| formula | symmetry | system | theory | remark | result |
|---|---|---|---|---|---|
| trigonal NaGeO6I | P312 | -3% biaxial strain parallel to (0001), zero out-of-plane strain | HSE | without LO-TO splitting | top optical phonon 770 cm⁻¹ |
| tetragonal Ca4La4IrRu | I4/mmm | - | PET-OMat-S (machine-learned potential) | - | volume 37 Å³ per atom |
| ZnCd3STe3 | R3m | - | GGA-PBEsol | without LO-TO splitting | top optical phonon 268 cm⁻¹ |
| Pt3Au6ZnHg2 | Cmm2 | -2% biaxial strain in the (100) plane | HSEsol | doubtful | energy relative to the unstrained cell 5.626 meV/atom |
| orthorhombic Nb2WCN2 | Amm2 | [010]–[001] shear strain: +1.5% | optB88-vdW | - | density of states within about 0.2 eV of the Fermi level 0.179 states/eV per atom; energy relative to the unstrained cell 1.434 meV/atom; shear stress 2.863 GPa |
| orthorhombic Ba3Ti2O7 | Fmm2 | uniaxial [010] strain of -2.25% | r²SCAN | without LO-TO splitting | top optical phonon 659 cm⁻¹ |
| tetragonal Mg2YAg3 | P4/mmm | - | HSE | without LO-TO splitting | top optical phonon 214 cm⁻¹ |
| rhombohedral Na4ZnAs2 | R-3m | -2.4% (0001) biaxial strain | HSE | without LO-TO splitting | top optical phonon 329 cm⁻¹ |
| orthorhombic HfSSe | Pnma | - | DD-RSH-CAM | - | calculated smallest direct gap 1.659 eV |
| orthorhombic CaMgSeS | Amm2 | uniaxial [010] strain of -2.4% | GGA-PBEsol | without LO-TO splitting | top optical phonon 352 cm⁻¹ |
| trigonal MgCd2S2Te | P3m1 | - | DFT-LDA | doubtful: the gap is so narrow that the bands may be crossed or inverted | calculated smallest direct gap 0.091 eV |
| monoclinic KGeF3 | P2_1/m | - | SevenNet-l3i5+D3(BJ) (machine-learned potential) | - | volume 18 Å³ per atom |
| monoclinic HgN2 | C2/m | - | rev-vdW-DF2 | - | calculated smallest direct gap 1.304 eV |
| rhombohedral Nb2W5 | R-3m | - | HSE | doubtful: differences from other cells or methods may come from unequal k-meshes, smearings or other settings; without LO-TO splitting | top optical phonon 250 cm⁻¹ |
| rhombohedral MgMoBr6 | R-3 | - | HSE | - | shear modulus (Hill average) 16.02 GPa; Young's modulus (Hill average) 39.13 GPa; elastic constant C11 38.77 GPa; elastic constant C12 9.27 GPa; elastic constant C13 16.24 GPa; elastic constant C33 56.08 GPa |
| YGaCO | P63mc | - | HSE | - | mean electron mass 0.58 electron masses |